First-principles data

Sr$_{4}$Cu$_{2}$Al$_{3}$ intermetallic in C2/m, (110) face, slab thickness = 11.7 Å by HSE06 → work function Φ 2.4 eV
Nb$_{3}$TiC$_{2}$Ge$_{2}$(11-20) surface in P3m1, slab thickness = 4.7 Å by r2SCAN+SOC → work function Φ 3.8 eV
Ba$_{3}$Pd$_{2}$Zn$_{4}$ intermetallic in C2/m, (110) face, slab thickness = 8.3 Å by r2SCAN+SOC → work function Φ 2.8 eV
Ge2SeTe, Li substituting for Ge (3-fold site) in a sheet, 25% Li by LDA (remark: doubtful) → work function Φ 4.6 eV